First-principles data

| crystal | symmetry | case | theory | remark | result |
|---|---|---|---|---|---|
| W8Ta | I4/mmm | - | r2SCAN | - | electronic density of states near the Fermi level (within about 0.4 eV) 0.356 states/eV per atom |
| PdMgSrGe2 | I-4m2 | In substituting for Pd (In_{Pd}), 1 out of 5 | r2SCAN | - | electronic density of states near the Fermi level (within about 0.4 eV) 0.260 states/eV per atom |
| MnRhP | Pnma | - | HSE06 | - | electronic density of states near the Fermi level (within about 0.4 eV) 0.267 states/eV per atom; spin polarization near the Fermi level -5.30 %; maximum spin magnetic moment on a single atom 3.827 μB |
| Al2Au8Mg | P-1 | neutral Au vacancy defect (Vac_{Au}) (13-fold site), supercell of 33 atoms | BEEF-vdW | - | electronic density of states near the Fermi level (within about 0.4 eV) 0.263 states/eV per atom |
| α-Pd3Nb | - | Sn substituting for Pd (Sn_{Pd}) (site 1 of 2), 1 out of 27 | HISS | - | electronic density of states near the Fermi level (within about 0.4 eV) 0.349 states/eV per atom |
| Sr4Pd4Au4As4BiSb3 | I4mm | - | r²SCAN+SOC | - | electronic density of states near the Fermi level (within about 0.4 eV) 0.400 states/eV per atom |
| GaSb | R-3m | neutral Ga vacancy, 28-atom cell | PBEsol | - | electronic density of states near the Fermi level (within about 0.4 eV) 0.204 states/eV per atom |
| Al2V | Fddd | - | PBEsol | doubtful: it relaxed to a cell whose proportions differ from the given one's by over 8% | electronic density of states near the Fermi level (within about 0.4 eV) 0.682 states/eV per atom |
| Sn2PdAg7Au2 | Cm | - | PBEsol | - | electronic density of states near the Fermi level (within about 0.4 eV) 0.294 states/eV per atom |
| In3S4 | P-1 | - | optB88-vdW | - | electronic density of states near the Fermi level (within about 0.4 eV) 0.201 states/eV per atom |
| Pd2Co5Fe3 | P3m1 | Cu substituting for Fe (Cu_{Fe}) (site 2 of 3), dopant: Cu, 16.7% | r2SCAN | - | electronic density of states near the Fermi level (within about 0.4 eV) 0.930 states/eV per atom; spin polarization near the Fermi level -70.45 %; total spin magnetic moment of the cell 33.11 μB; maximum spin magnetic moment on a single atom 2.876 μB |
| NbW2TiSe8 | P-6m2 | neutral Nb antisite on the W site (Nb_{W}), supercell of 36 atoms | HSE06 | - | electronic density of states near the Fermi level (within about 0.4 eV) 0.297 states/eV per atom |
| CrMo8W2 | C2/m | - | PBEsol | - | electronic density of states near the Fermi level (within about 0.4 eV) 0.661 states/eV per atom |
| NiCo3Si8 | C2/m | - | r2SCAN | - | electronic density of states near the Fermi level (within about 0.4 eV) 0.255 states/eV per atom |
| MoVNb2 | F-43m | neutral Mo antisite on the Nb site (Mo_{Nb}) (next to 4 Mo and 4 Nb), supercell of 32 atoms | AM05 | - | electronic density of states near the Fermi level (within about 0.4 eV) 1.203 states/eV per atom |
| Sc10Ge3As3 | P-62m | neutral Sc vacancy (next to 3 As, 2 Ge and 10 Sc), 32-atom cell | r2SCAN | - | electronic density of states near the Fermi level (within about 0.4 eV) 0.677 states/eV per atom |
| La3Cu8Zn | P3m1 | neutral La vacancy (next to 12 Cu and 4 La), 36-atom cell | r2SCAN | - | electronic density of states near the Fermi level (within about 0.4 eV) 0.514 states/eV per atom |
| Bi2La6AsTe3 | P-1 | neutral Te vacancy defect (Vac_{Te}) (site 2 of 2), supercell of 36 atoms | PBEsol | - | electronic density of states near the Fermi level (within about 0.4 eV) 0.528 states/eV per atom |
| Ni3Ti-type Pt3Ti | - | - | optB88-vdW | - | electronic density of states near the Fermi level (within about 0.4 eV) 0.614 states/eV per atom |
| CaRuFeSi2 | I-4m2 | Os substituting for Fe, 1 in 5 | AM05 | - | electronic density of states near the Fermi level (within about 0.4 eV) 0.696 states/eV per atom |
| Cs2IrClBr5 | I4mm | - | PBEsol | - | electronic density of states near the Fermi level (within about 0.4 eV) 0.682 states/eV per atom; spin polarization near the Fermi level -28.08 %; maximum spin magnetic moment on a single atom 0.520 μB |
| Ir7Fe | Fm-3m | neutral Ir vacancy defect (Vac_{Ir}) (site 1 of 3), supercell of 32 atoms | HSE06 | - | electronic density of states near the Fermi level (within about 0.4 eV) 0.599 states/eV per atom; spin polarization near the Fermi level 1.53 %; maximum spin magnetic moment on a single atom 3.720 μB |
| Ni4La2MgGe3 | P-4m2 | - | r2SCAN | - | electronic density of states near the Fermi level (within about 0.4 eV) 0.692 states/eV per atom |
| AlGa2Rh4Y | R-3m | neutral Y vacancy defect (Vac_{Y}), supercell of 32 atoms | r2SCAN | - | electronic density of states near the Fermi level (within about 0.4 eV) 0.243 states/eV per atom |